[PBEsol] MgZnSi [F-43m] (remark: doubtful): energy of mixing from Mg2Si and Zn2Si in the Fm-3m structure = -3.473 meV/atom